Simulation summary

## monoclinic Ag3TeS3 [#11]
r2SCAN meta-GGA results
density of states within about 0.4 eV of the Fermi energy: 0.221 states/eV per atom

## Y2CI2, sheet
HSE06 hybrid DFT results
electron affinity: 4.40 eV

## monoclinic Co6Hf2ZrSi6 [#12], Pt_{Co} (site 2 of 2), substitution level 1/12
HSEsol results
density of states within about 0.4 eV of the Fermi energy: 0.300 states/eV per atom

## cubic Sr2CoVO6 [#225]
DFT (PBEsol) results
cell volume per atom: 10.7 Å^3/atom

## cubic LaNiBi [#216]
BLYP results
remark: doubtful: the gap is so narrow that the bands may be crossed or inverted
calculated lowest direct band-gap energy E_dir: 0.070 eV

## Hg2Zn7CdS4Se6 [Cm]
PET-OMAD-S (machine-learned potential) results
transverse sound velocity v_t of the polycrystalline aggregate: 2.026 km/s
elastic-constant Debye temperature T_D: 238.5 K

## tetragonal LaIr2GeP [#129], (100) face, 8.3 Å thick
HSE06 hybrid DFT results
vacuum work function: 3.92 eV

## tetragonal Zr2PtPdCu2In2 [#115], neutral Zr_{Pt}, 32-atom simulation cell, with respect to the elemental phases
MS1 results
remark: doubtful: it includes the strain energy of another functional's geometry
formation enthalpy: 3.38 eV